Computed values

Crystal  Case  Method  Remark  lg of the substrate-to-substrate uptake rate ratio, Ru(0001) divided by TiO2, T = 250 °C  lg of the substrate-to-substrate uptake rate ratio, Ru(0001) divided by TiO2, T = 350 °C
bare Ru(0001) as against amorphous TiO2 with 4.1 × 10¹⁴ OH/cm²  initial uptake of bis(ethylcyclopentadienyl)ruthenium after the inhibitor acetic acid (100 Pa; a layer with a one-molecule gap in each cell wherever it stays), precursor at 10 Pa  transition-state theory on optB88-vdW//r2SCAN+rVV10 (no better than guessing on published processes)  r2SCAN+rVV10 missed its lab check on sticking probabilities; first steps on ideal surfaces, not a film's selectivity; one patch of a glass that a learned potential made; this approach missed its lab check on selectivity; uptake on Ru(0001) is rough; uptake on TiO2 is rough  5.2  4.4